Simulation summary

Within PBEsol+DMFT at 600 K with a fixed double counting, paramagnetic, V2BeP (P21/m) is found to have a DMFT gap in the paramagnetic phase of 0.0 eV, a DMFT mass enhancement of 1.30, a γ per formula unit (DMFT) of 7.9 mJ/(mol K²), a maximum DMFT instantaneous local moment √⟨m_z²⟩ of 1.88 Bohr magnetons and a largest persistent on-site moment along one axis in the paramagnetic DMFT solution of 0.20 Bohr magnetons.
MnRu3 (No. 194) (double counting: fixed, bands: pbesol, kelvin: 600) was studied in PBEsol+DMFT at 600 K with a fixed double counting, paramagnetic, where its DMFT gap in the paramagnetic phase equals 0.0 eV, its DMFT mass enhancement equals 1.58, its γ per formula unit (DMFT) equals 15.6 mJ/(mol K²), its largest persistent on-site moment along one axis in the paramagnetic DMFT solution equals 0.98 Bohr magnetons and its maximum DMFT instantaneous local moment √⟨m_z²⟩ equals 2.42 Bohr magnetons.
Ti4Cr2Ge5 (No. 72) (u: 5.9, double counting: fixed, bands: pbesol, kelvin: 600) was studied in PBEsol+DMFT at 600 K with U = 5.9 eV and a fixed double counting, paramagnetic, where its DMFT gap in the paramagnetic phase equals 0.0 eV, its DMFT mass enhancement equals 1.60, its γ per formula unit (DMFT) equals 32.8 mJ/(mol K²), its largest persistent on-site moment along one axis in the paramagnetic DMFT solution equals 0.94 Bohr magnetons and its maximum DMFT instantaneous local moment √⟨m_z²⟩ equals 2.27 Bohr magnetons.
Ti2CrCoAs2 (No. 11) (double counting: fixed, bands: pbesol, kelvin: 600) was studied in PBEsol+DMFT at 600 K with a fixed double counting, paramagnetic, where its DMFT gap in the paramagnetic phase equals 0.0 eV, its DMFT mass enhancement equals 1.71, its γ per formula unit (DMFT) equals 18.7 mJ/(mol K²), its largest persistent on-site moment along one axis in the paramagnetic DMFT solution equals 1.00 Bohr magnetons and its maximum DMFT instantaneous local moment √⟨m_z²⟩ equals 2.26 Bohr magnetons.